DFT results

Within r2SCAN+rVV10, monoclinic SSe11 in P2, No. 3 is found to have a K_0 of 21 GPa. Within r2SCAN, tetragonal Al3Co2Mn5V2 in I-4m2, No. 119 is found to have a K_0 of 84 GPa. Within r2SCAN, monoclinic B16La3W4Y in Pm, No. 6 is found to have a K_0 of 209 GPa. Within r2SCAN+U, rhombohedral Au2CrFeO4 in R-3m, No. 166 is found to have a K_0 of 173 GPa. monoclinic GeSc5Te5 in C2/m, No. 12 was studied in r2SCAN+rVV10, where its K_0 equals 60 GPa. Within r2SCAN, orthorhombic O4PtSn in Cmmm, No. 65 is found to have a K_0 of 227 GPa. Y2Zr2O7 in Fd-3m was studied in r2SCAN, where its K_0 equals 177 GPa. rhombohedral Al5Se8 in R-3m, No. 166 was studied in r2SCAN+rVV10, where its K_0 equals 71 GPa.